Our DFT code (r²SCAN) run on Be-doped GaP (10^19.6 cm⁻³) grown at 1000 °C with an anion share of 0.3 finished: log₁₀ of the valence-band hole concentration in cm⁻³ = 19.60, log₁₀(compensating charge density/cm⁻³) = 15.54, dopant chemical potential relative to saturation = -0.314 eV
HSE (33% exact exchange) defect energies in mass action run on GaAs, doped with 10^16.8 cm⁻³ Zn, grown at 760 °C with anion share 0.5 finished: log₁₀ of the valence-band hole concentration in cm⁻³ = 16.78, log10 of the solubility limit in cm⁻³ = 19.85, dopant chemical potential relative to saturation = -1.26 eV
Our DFT code (r²SCAN) run on GaSe co-doped with 10^16.6 cm⁻³ Zn and 10^16 cm⁻³ O and grown at 575 °C with an anion share of 1 finished: log₁₀ of the valence-band hole concentration in cm⁻³ = 16.32, dopant chemical potential relative to saturation = -0.167 eV
VASP (PBEsol) run on 4H-SiC:Al ([Al] = 10^20.7 cm⁻³, growth temperature 1700 °C, anion share 1) finished: log₁₀ of the valence-band hole concentration in cm⁻³ = 20.70, dopant chemical potential relative to saturation = 0.399 eV
VASP (PBEsol) run on Ga-doped Si (10^18 cm⁻³) grown at 900 °C finished: log₁₀ of the valence-band hole concentration in cm⁻³ = 17.91
VASP (PBEsol with hybrid band edges) run on Zn-doped AlSb (10^18.7 cm⁻³) grown at 700 °C with an anion share of 0.9 finished: log₁₀ of the valence-band hole concentration in cm⁻³ = 18.70, thermal ionisation energy of the acceptor = 0.0335 eV, dopant chemical potential relative to saturation = -0.432 eV
VASP (PBEsol with hybrid band edges) run on SnS, doped with 10^19.43 cm⁻³ Na and 10^20.7 cm⁻³ Ge, grown at 200 °C with anion share 1 finished: log₁₀ of the valence-band hole concentration in cm⁻³ = 19.43, log10 of the solubility limit in cm⁻³ = 18.54, dopant chemical potential relative to saturation = 0.119 eV
Our DFT code (r²SCAN) run on Be-doped GaAs (10^19 cm⁻³) grown at 875 °C with an anion share of 0.45 finished: log₁₀ of the valence-band hole concentration in cm⁻³ = 19.00, thermal ionisation energy of the acceptor = 0.0202 eV, log10 of the solubility limit in cm⁻³ = 20.60, dopant chemical potential relative to saturation = -0.821 eV
VASP (PBEsol with hybrid band edges) run on GaSb doped to 10^19.56 cm⁻³ with zinc, grown at 550 °C in 10^−1 bar of hydrogen with the anion chemical potential a fraction 0.75 of the way from the anion-poor to the anion-rich limit, and subsequently annealed at 400 °C finished: log₁₀ of the valence-band hole concentration in cm⁻³ = 19.56, thermal ionisation energy of the acceptor = 0.0107 eV, log₁₀(compensating charge density/cm⁻³) = 15.45, dopant chemical potential relative to saturation = -0.331 eV
Our DFT code (r²SCAN) run on GaAs, doped with 10^17 cm⁻³ Ge, grown at 800 °C with anion share 0 finished: log₁₀ of the valence-band hole concentration in cm⁻³ = 17.43, log10 of the solubility limit in cm⁻³ = 20.21, dopant chemical potential relative to saturation = -1.16 eV
VASP (PBEsol with hybrid band edges) run on Zn-doped (10^20.7 cm⁻³) CuGaSe2 alloyed with 20% CuGaS2 and grown at 950 °C with an anion share of 1 and a Cu share of 1 finished: log₁₀ of the valence-band hole concentration in cm⁻³ = 18.40, thermal ionisation energy of the acceptor = 0.0840 eV
VASP (PBEsol) run on CuInSe2, doped with 10^17.9 cm⁻³ Cd, grown at 750 °C with anion share 1 and copper share 1 and 10^−2 bar of hydrogen, annealed at 400 °C finished: log₁₀ of the valence-band hole concentration in cm⁻³ = 20.93, log₁₀(compensating charge density/cm⁻³) = 20.1, dopant chemical potential relative to saturation = -0.800 eV